Computed values

silicon (amorphous, hydrogenated, 10 at.% H, cell formula H₁₂Si₁₀₈), reaction Si-H + H2O → Si-OH + H2 of one molecule with one Si-H bond, at one 1.5 Å bond picked for a low transition state, with the attacked Si bonded to H at 1.50, Si at 2.32, Si at 2.37 and Si at 2.38 Å, and the leaving H to 1 Si by r2SCAN+rVV10 (remark: not checked against measurements; a learned potential made the glass; other bonds change too; some cells of the glass have a lower form) => energy of the pre-reaction complex relative to the gas-phase molecule and the bare glass -0.57 eV
glassy Si₂N₂O, reaction Si-N + HF → Si-F + H-N of one molecule with one Si-N bond, N bound to 3 Si is displaced from Si with 2 O and 2 N ligands, at a single representative 1.75 Å bond forming Si–N–Si angles of 131° and 132° by PBE0-D3(BJ) on r2SCAN+rVV10 geometries (remark: not checked against measurements; a learned potential made the glass) => energy of the pre-reaction complex relative to the gas-phase molecule and the bare glass -0.23 eV
amorphous Si₂₈B₂₄N₅₄C₈H₁₀ cell representing SiBCN with 8 at.% H, reaction Si-N + H2O → Si-OH + H-N of one molecule with one Si-N bond, at one representative 1.72 Å Si–N bond, attacked Si coordinated by 3 N and 1 C, leaving N by 1 B and 2 Si at 108° and 117° to that bond by r2SCAN on r2SCAN+rVV10 geometries (remark: not checked against measurements; the glass is a bond-switching model; other bonds change too; this glass's gap and easiest reactions may be those of defects) => energy of the pre-reaction complex relative to the gas-phase molecule and the bare glass 2.07 eV
amorphous Si₄₀O₄₀N₁₈C₁₀H₁₄ cell representing SiOCN with 11 at.% H, reaction Si-O + HF → Si-F + H-O of one molecule with one Si-O bond, one bond selected for low E_TS, r = 1.63 Å, CN(attacked Si) = 4 O, CN(leaving O) = 2 Si, θ(Si–O–Si) = 144° by rev-vdW-DF2 on r2SCAN+rVV10 geometries (remark: not checked against measurements; the glass is a bond-switching model) => energy of the pre-reaction complex relative to the gas-phase molecule and the bare glass -0.52 eV
SiO₂ (amorphous, Si:OH = 6:1, model formula Si₃₆O₇₅H₆), reaction Si-OH + HF → Si-F + H2O of one molecule with one Si-OH bond, one bond selected for low product energy, r = 1.6 Å, CN(attacked Si) = 4 O, CN(leaving O) = 1 H + 1 Si, angle at the leaving atom 118° by r2SCAN on r2SCAN+rVV10 geometries (remark: not checked against measurements; the glass is a bond-switching model) => energy of the pre-reaction complex relative to the gas-phase molecule and the bare glass -0.20 eV
glassy SiO₂, reaction Si-O + H2O → Si-OH + H-O of one molecule with one Si-O bond, one bond selected for low E_TS, r = 1.63 Å, CN(attacked Si) = 4 O, CN(leaving O) = 2 Si, θ(Si–O–Si) = 117° by rev-vdW-DF2 on r2SCAN+rVV10 geometries (remark: not checked against measurements; a learned potential made the glass) => energy of the pre-reaction complex relative to the gas-phase molecule and the bare glass -0.33 eV
a-SiCN:H (39 at.% H, Si₃₆N₂₂C₂₈H₅₄), reaction Si-C + HF → Si-F + H-C of one molecule with one Si-C bond, one typical bond, r(Si–C) = 1.91 Å, CN(attacked Si) = 1 N + 3 C, CN(leaving C) = 4 Si, θ at C = 99°, 102°, 108° relative to the bond by r2SCAN on r2SCAN+rVV10 geometries (remark: not checked against measurements; the glass is a bond-switching model) => energy of the pre-reaction complex relative to the gas-phase molecule and the bare glass -0.26 eV
hydrogenated amorphous silicon nitride (a-SiN:H, 20 at.% H, Si₄₄N₆₂H₂₆ supercell), reaction Si-H + HBr → Si-Br + H2 of one molecule with one Si-H bond, single representative site, d(Si–H) = 1.48 Å, attacked Si coordination: 1 H + 3 N, leaving H coordination: 1 Si by r2SCAN on r2SCAN+rVV10 geometries (remark: not checked against measurements; the glass is a bond-switching model) => energy of the pre-reaction complex relative to the gas-phase molecule and the bare glass 0.76 eV
glassy TiO₂, reaction Ti-O + H2O → Ti-OH + H-O of one molecule with one Ti-O bond, a single 1.82 Å bond, picked for its low product energy, between the attacked Ti (bound to 5 O) and the leaving O (bound to 2 Ti, bond angle 146°) by r2SCAN on r2SCAN+rVV10 geometries (remark: not checked against measurements; a learned potential made the glass; other bonds change too; the search is unsure in glasses with a metal) => energy of the pre-reaction complex relative to the gas-phase molecule and the bare glass 0.51 eV
Si₂₂C₂₂O₃₃H₆₆ model of organosilicate glass (SiCOH) with a methyl-to-silicon ratio of 1, reaction Si-CH3 + H2 → Si-H + CH4 of one molecule with one Si-CH3 bond, attack at the Si of one SiO3C1 unit, 1.84 Å bond taken as typical, leaving C attached to 3 H and 1 Si at 111°, 111° and 111° to this bond by r2SCAN+rVV10 (remark: not checked against measurements; the glass is a bond-switching model) => energy of the pre-reaction complex relative to the gas-phase molecule and the bare glass -0.10 eV
OSG network (SiCOH) of composition Si₃₀C₁₀O₅₅H₃₀ with a third as many CH3 groups as silicon atoms, reaction Si-O + H2O → Si-OH + H-O of one molecule with one Si-O bond, cleavage of one 1.63 Å bond chosen for a low-lying product, between an attacked Si bonded to 3 O and 1 C and a leaving O bridging 2 Si at an angle of 151° by rev-vdW-DF2 on r2SCAN+rVV10 geometries (remark: not checked against measurements; the glass is a bond-switching model) => energy of the pre-reaction complex relative to the gas-phase molecule and the bare glass 0.10 eV
a-SiCN:H (21 at.% H, Si₄₆N₃₂C₂₆H₂₈), reaction Si-N + H2O → Si-OH + H-N of one molecule with one Si-N bond, single representative site, d(Si–N) = 1.79 Å, attacked Si coordination: 3 N + 1 C, leaving N coordination: 3 Si, ∠Si–N–Si = 116° and 120° to the breaking bond by r2SCAN on r2SCAN+rVV10 geometries (remark: not checked against measurements; the glass is a bond-switching model; this glass's gap and easiest reactions may be those of defects) => energy of the pre-reaction complex relative to the gas-phase molecule and the bare glass -0.34 eV